Formula, Space group, Case, Functional, Remark, Result, experiment
trigonal Zr2O (zirconium oxide), P-3m1, -, r2SCAN, -, calculated density 6.824 g/cm³; avg. NN distance rNN 2.321 Å; lattice parameter a 3.275 Å; cell parameter along the c axis 5.199 Å; average distance from the Zr site to its 3 nearest neighbors 2.321 Å, -
Mn3Co4Ge, I4/mmm, -, PET-OMat-S (machine-learned potential), -, GH 96.89 GPa; Hill Young's modulus EH 252.6 GPa; stiffness matrix element C11 366.4 GPa; stiffness matrix element C12 103.1 GPa; stiffness matrix element C13 173.3 GPa; stiffness matrix element C33 298.5 GPa, -
tetragonal intermetallic ZrGa2Al, P4/mmm, -, r2SCAN, -, V/N 17.0 Å^3/atom, -
tetragonal intermetallic TaPd4, I4/m, -, MACE-MPA-0 (machine-learned potential), -, V/N 15.6 Å^3/atom, -
Cd6Te5Se, Cm, +1.5% biaxial strain in the (010) plane, HSE06, without LO-TO splitting, top zone-centre optical mode 165 cm-1, -
trigonal Cd8Se3Te5, P3m1, -, Stillinger-Weber (force field), -, V/N 31.5 Å^3/atom, -
tetragonal intermetallic FeRh2In, P4/mmm, P = 9 GPa, r2SCAN, -, V/N 14.3 Å^3/atom, -
orthorhombic intermetallic ZrPtAg2, Cmcm, -, MACE-MPA-0 (machine-learned potential), -, E_f -0.40 eV/atom, -
B2 CoHf, Pm-3m, -, LDA, -, density of states N(E) averaged over approximately EF ± 0.4 eV 1.084 states/eV per atom; maximum spin magnetic moment on a single atom 0.000 μ_B, -
tetragonal Mg5SSe4, I4/mmm, -, MACE-MPA-0 (machine-learned potential), without LO-TO splitting, top zone-centre optical mode 345 cm-1, -
rhombohedral RbYIn2I6 (rubidium yttrium indium iodide), R3, -, PBEsol, -, V/N 45.5 Å^3/atom, -
orthorhombic intermetallic La2InGa3Al4, Amm2, [001] axis strained uniaxially by -1.6%, SevenNet-l3i5 (machine-learned potential), -, energy difference ΔE with respect to the unstrained lattice 0.918 meV per atom; σ_uniaxial (tensile > 0) -0.845 GPa, -
Zr3Mo3N4, R32, -, optB88-vdW, -, density of states N(E) averaged over approximately EF ± 0.2 eV 0.542 states/eV per atom, -
chalcopyrite AgGaSe2, -, -, B3PW91, -, computed minimum direct band gap 1.625 eV, band gap = 1.83 eV
tetragonal Sr2PdAgN (strontium palladium silver nitride), P4/mmm, -, r2SCAN, -, electrical resistivity at 300 K 26.6 μΩ·cm, -
SrLaCu2P2, P-3m1, -, SOGGA, -, V/N 19.5 Å^3/atom, -
trigonal CaSn2Te3 (calcium tin telluride), P-3m1, -, PET-OMat-S (machine-learned potential), -, "lowest ω_opt(Γ) (< 0 if imaginary) 39.19 cm-1; lattice thermal conductivity at 300 K, averaged over x, y and z 0.957 W/m-K; in-plane (⊥ c) lattice thermal conductivity at 300 K 1.009 W/m-K; κph ∥ c at 300 K 0.855 W/m-K; lattice thermal conductivity (κxx + κyy + κzz)/3 at 300 K with one isotope per element 0.962 W/m-K", -
Mg2BiPO6, Cmcm, -, HSE06, -, computed E_gap 5.07 eV, -
NaInO2, R-3m, -, PET-OMAD-S (machine-learned potential), -, bulk modulus B 93 GPa, -
monoclinic Ag2LuGaSe2Te2, C2, -, r2SCAN+D3(BJ)-ATM, -, E_f -0.68 eV/atom, -
tetragonal intermetallic Y3Hg2Ga, P4/mmm, lattice parameters set to Y3Au2Ga values, PBEsol, -, lowest ω_opt(Γ) (< 0 if imaginary) 57.42 cm-1, -
tetragonal CaZn2SSe2, I-4m2, -, r2SCAN, -, computed minimum direct band gap 2.261 eV, -
Ru4Al3Ge, P4/mmm, on the lattice of Fe4Al3Ge, r2SCAN, without LO-TO splitting, top zone-centre optical mode 437 cm-1, -
tetragonal intermetallic TaRu2, I4/mmm, -, rev-vdW-DF2, -, density of states N(E) averaged over approximately EF ± 0.2 eV 0.855 states/eV per atom; mean Fermi velocity ⟨vF⟩ 4.017 10⁵ m/s, -